Computed values

According to DFT-PBEsol, MgY3N (Pm-3m) (+3% biaxial strain in the (001) plane, other dimensions held) has an energy difference ΔE with respect to the unstrained lattice of 20.78 meV/atom and a mean in-plane normal stress in the tension-positive convention of 4.551 GPa.
At the r²SCAN+D3(BJ) level, monoclinic Nb3SeTe8 (C2/m, no. 12) shows a calculated band-gap energy of 0.00 eV.
At the HSEsol level, tetragonal Ta2Ge (I4/mmm, no. 139) (on the lattice of Ta2Sn) shows a calculated band-gap energy of 0.00 eV. When unstrained Ta2Ge (phase not stated) is measured, the band gap is 0 eV (a metal, no gap).
According to DFT-r2SCAN, tetragonal Pd2Ge (I4/mmm, no. 139) has an ab-plane electron-phonon resistivity at room temperature of 8.819 uOhm cm, a phonon-limited resistivity along the c axis at room temperature of 5.126 uOhm cm, an electron-phonon coupling constant λ of 0.271 and an electronic mean free path ℓ at room temperature of 18.83 nm.
According to DFT-HSE06, Au3NbSeS2Te (Cm) has an average volume per atom of 27.8 A^3/atom.
According to vdW-DF2, monoclinic MgZnSn2Se3Te (Cm, no. 8) has an E_f of -0.62 eV/atom.
At the PET-OMat-S (machine-learned potential) level, rhombohedral Lu2InS (R-3m, no. 166) shows an average volume per atom of 23.3 A^3/atom.
According to WC, tetragonal Hf3TaC4 (P4/mmm, no. 123) has an electronic DOS in a window of about ±0.2 eV centered on the Fermi energy of 0.193 states/eV per atom.
At the DFT-PBEsol level, cubic IrPS (P213, no. 198) shows an E_f of -0.85 eV/atom.
At the DFT-PBEsol level, tetragonal trinickel silicide (Ni3Si) (I4/mmm, no. 139) (on the lattice of Ni3Ge) shows a calculated band-gap energy of 0.00 eV. Measurements on unstrained Ni3Si (Pm-3m) find a band gap of 0 eV (metallic, no gap).
According to SCAN+rVV10, trigonal Ga3SbN3As (P3m1, no. 156) (on the lattice of Ga3AlN3As) (remark: doubtful: this method may have relaxed the cell to another structure than the given one) has an electronic DOS in a window of about ±0.2 eV centered on the Fermi energy of 0.220 states/eV per atom.
At the PET-MAD-S 1.6+D3(BJ) (machine-learned potential) level, 1T-hafnium disulfide shows an average volume per atom of 22.3 A^3/atom.